First-principles data

According to GGA-PBEsol, Zr$_3$GaC (Cmcm) has a density of electronic states g(E) within roughly 0.4 eV on either side of the Fermi level of 0.686 states/eV per atom.
At the GGA-PBEsol level, WFe$_3$ (Cmcm) shows a net magnetization of 1.29 μ_B/atom.
According to PET-OMat-S (machine-learned potential), Sc$_2$RuLi (Fm$\bar{3}$m) has a formation energy per atom of -0.35 eV/atom.
At the SCAN level, TaNbPd (P4/mbm) ((1+1) SL) shows a density of electronic states g(E) within roughly 0.4 eV on either side of the Fermi level of 0.843 states/eV per atom.
According to PET-OMat-S (machine-learned potential), WPt4 (I4/m) has a formation energy per atom of -0.30 eV/atom.
According to SevenNet-l3i5 (machine-learned potential), CrFeNi8 (P4/m) (1 + 1 superlattice) has a formation energy per atom of -0.09 eV/atom.
At the GGA-PBEsol level, NaAgCdSeS (P3m1) ((3+3) SL) shows a formation energy per atom of -0.58 eV/atom.
According to r2SCAN+D3(BJ), AlTe (Fm$\bar{3}$m) has a volume of 24.4 Å3/atom.